Ba2Pd4ZnAs3 (P-4m2), Au substituting for Pd (site 2 of 3), 1 in 16 | HISS | density of states within about 0.4 eV of the Fermi energy: 0.338 states/eV per atom
intermetallic FePd2Ni5 (Pbam, orthorhombic), Fe(Ni)^0 defect (site 3 of 3), 32-atom supercell | PBEsol | density of states within about 0.4 eV of the Fermi energy: 1.142 states/eV per atom | spin polarization P close to the Fermi level: -53.54 % | total spin magnetic moment of the cell: 29.16 Bohr magnetons | largest local spin magnetic moment μ_spin: 2.955 Bohr magnetons
Cu3AsS4 (P-43m), F substituting for S, 1 in 16 | MS-PBEl (remark: doubtful: the average over energy may be far from the value at the Fermi level itself, and can even change the other way) | density of states within about 0.4 eV of the Fermi energy: 0.340 states/eV per atom
A15 InNb3 | TM | density of states within about 0.4 eV of the Fermi energy: 1.326 states/eV per atom
Y8ZnAs3Te4 (R-3m), Si substituting for As, 1 in 6 | PBEsol | density of states within about 0.4 eV of the Fermi energy: 0.435 states/eV per atom
intermetallic Y6Co2Zn (Immm, orthorhombic), Ta(Y) defect (13-fold site), on 1 of 24 sublattice sites | PBEsol | density of states within about 0.4 eV of the Fermi energy: 0.973 states/eV per atom
VTi2Si2Ge (Cmmm, orthorhombic) | HSE06 | density of states within about 0.4 eV of the Fermi energy: 0.441 states/eV per atom
PtPd4Cu4 (I4/mmm), neutral Pt-on-Cu antisite, 27-atom cell | r²SCAN+SOC | density of states within about 0.4 eV of the Fermi energy: 0.875 states/eV per atom
Mo2Ir3B5 (Imm2), neutral B vacancy (site 3 of 3), 50-atom cell | r²SCAN+SOC | density of states within about 0.4 eV of the Fermi energy: 0.349 states/eV per atom
Ti5V3Al2N6 (P3m1) | PBEsol | density of states within about 0.4 eV of the Fermi energy: 0.515 states/eV per atom
PtLa4SeTe2 (Imma, orthorhombic) | PBEsol | density of states within about 0.4 eV of the Fermi energy: 0.731 states/eV per atom
intermetallic TaTi3Nb10Pd2 (Pmmm, orthorhombic) | r²SCAN | density of states within about 0.4 eV of the Fermi energy: 1.321 states/eV per atom | alloy formation enthalpy from the I4/mmm parent compounds Ta2Nb5Pd and Ti2Nb5Pd: 1.847 meV per atom
intermetallic Zr2PtNi2 (P4/mbm, tetragonal), Pd(Pt) defect, on 1 of 6 sublattice sites | BEEF-vdW | density of states within about 0.4 eV of the Fermi energy: 0.718 states/eV per atom
intermetallic FeCoPt6Cu8 (P-1, triclinic) | r²SCAN | density of states within about 0.4 eV of the Fermi energy: 0.466 states/eV per atom | spin polarization P close to the Fermi level: -28.03 % | largest local spin magnetic moment μ_spin: 3.274 Bohr magnetons | alloy formation enthalpy from the C2/m parent compounds CoPt3Cu4 and FePt3Cu4: -2.135 meV per atom
intermetallic PtAu2Zn (P4/mmm, tetragonal) | SCAN+rVV10 | density of states within about 0.4 eV of the Fermi energy: 0.190 states/eV per atom
tin germanide (Sn5Ge7) (P3, trigonal) | r²SCAN+rVV10 | density of states within about 0.4 eV of the Fermi energy: 0.082 states/eV per atom